First-principles data

compound; case; functional; remark; ¹⁷O NMR quadrupolar coupling parameter C_Q [MHz]; ηQ
amorphous InGaZnO4; "O atom (bonded to 1 Ga and 3 Zn; 2.62 Å from the defect) at interstitial H (charge +1; as a hydroxyl; nearest metals Ga at 2.3 Å, Ga at 2.4 Å, Zn at 2.6 Å, Zn at 2.6 Å and Ga at 2.9 Å)"; r2SCAN; "such values missed their lab check; a learned potential made the glass"; -2.51; 0.57